Calculated properties

[r2SCAN] intermetallic ScCu₆Zn₆ [Immm]: free-carrier plasma frequency = 4.80 eV, √⟨v_F²⟩ = 5.13 ×10⁵ m/s, resistivity–mean free path product (ρλ) = 12.2 ×10⁻¹⁶ Ω m², plasma frequency along the direction where it is lowest = 4.49 eV, ħω_p (max) = 4.98 eV, electrical resistivity times electron mean free path (ρ·λ) for transport along the best axis = 11.6 ×10⁻¹⁶ Ω m²